DFT results

amorphous indium gallium zinc oxide with an atomic ratio of In:Ga:Zn = 1:3:2, O atom (bonded to 2 Ga and 1 Zn; to 3 Ga and 1 Zn without the defect; 2.90 Å from the defect) at interstitial H (charge -1; as a hydroxyl; nearest metals Zn at 2.2 Å, Ga at 2.5 Å, Ga at 2.7 Å, In at 2.8 Å and Ga at 3.0 Å) / HSE06 on r2SCAN geometries (remark: such values missed their lab check; a learned potential made the glass; it may ionize in a larger cell; metals trap two of the electrons, and in HSE06 such forms are almost never as stable as charge +1; includes a lasting rearrangement of the glass; the sign means little, as η is near 1) / quadrupole coupling C_Q of ¹⁷O 4.20 MHz
amorphous indium gallium zinc oxide with an atomic ratio of In:Ga:Zn = 4:2:3, O atom (bonded to 1 In, 1 Ga and 2 Zn at 1.88 to 2.34 Å), sample 3, generated by quenching, no defect introduced / LAK on r2SCAN geometries (remark: such values missed their lab check; a learned potential made the glass) / quadrupole coupling C_Q of ¹⁷O -1.22 MHz
amorphous indium gallium zinc oxide with an atomic ratio of In:Ga:Zn = 2:1:1, O atom (bonded to 3 In and 1 Zn; to 2 In and 2 Zn without the defect; 2.60 Å from the defect) at interstitial H (charge +1; as a hydroxyl; nearest metals Zn at 2.4 Å, In at 2.6 Å, Zn at 2.6 Å, Ga at 2.7 Å and In at 2.8 Å) / HSE06 on r2SCAN geometries (remark: such values missed their lab check; a learned potential made the glass; includes a lasting rearrangement of the glass; the sign means little, as η is near 1) / quadrupole coupling C_Q of ¹⁷O -2.97 MHz
indium gallium oxide (amorphous, 1 In per 2 Ga), O atom (bonded to 3 Ga at 1.84 to 2.07 Å), sample 1, generated by quenching, no defect introduced / r2SCAN with semicore states (remark: such values missed their lab check; a learned potential made the glass) / quadrupole coupling C_Q of ¹⁷O -5.80 MHz